Simulation summary

According to CCSD(T)//ωB97X-D3(BJ), the gas-phase reaction TiBr3I + HI → TiBr2I2 + HBr (remark: the same calculation in ωB97M-V missed its lab check on transition metals' reaction enthalpies) has a Δ_rH(298 K) of 6.4 kJ mol⁻¹.
At the ωB97M-V//ωB97X-D3(BJ) level, the reaction of SiF4 with SiH2Cl2 to form SiHCl2SiF3 and HF in the gas phase (remark: not checked against measurements) shows a Δ_rH(298 K) of 169.6 kJ mol⁻¹, a free enthalpy of reaction Δ_rG at 100 °C and 1 bar of 168.3 kJ mol⁻¹, a free enthalpy of reaction Δ_rG at 200 °C and 1 bar of 168.6 kJ mol⁻¹, a free enthalpy of reaction Δ_rG at 300 °C and 1 bar of 168.8 kJ mol⁻¹ and a free enthalpy of reaction Δ_rG at 400 °C and 1 bar of 168.9 kJ mol⁻¹.
According to ωB97M-V//ωB97X-D3(BJ), the gas-phase protolysis Ta(OH)2F3 + H2O → Ta(OH)3F2 + HF (remark: this method missed its lab check on transition metals' reaction enthalpies) has a Δ_rH(298 K) of 38.8 kJ mol⁻¹, a free enthalpy of reaction Δ_rG at 100 °C and 1 bar of 42.3 kJ mol⁻¹, a free enthalpy of reaction Δ_rG at 200 °C and 1 bar of 43.1 kJ mol⁻¹, a free enthalpy of reaction Δ_rG at 300 °C and 1 bar of 43.8 kJ mol⁻¹ and a free enthalpy of reaction Δ_rG at 400 °C and 1 bar of 44.3 kJ mol⁻¹.
According to r2SCAN-D4//ωB97X-D3(BJ), the gas-phase reaction WOCl4 + PH3 → WO(PH2)Cl3 + HCl (remark: the same calculation in ωB97M-V missed its lab check on transition metals' reaction enthalpies) has a Δ_rH(298 K) of 62.7 kJ mol⁻¹.